DFT results

Formula  System  Method  Remark  e31 [C m⁻²]  e32 [C m⁻²]  e15 [C m⁻²]  e24 [C m⁻²]
HfO2 (polar orthorhombic, No. 29) doped with Y and V on 6.25% and 6.25% of the cation sites respectively  stress-free, one quasi-random Hf28Y2V2O64 cell, single domain, axis 1 the long one and 3 along the polarization as counted from fluorite  LDA  not checked against measurements  -2.61  -2.08  -0.29  0.54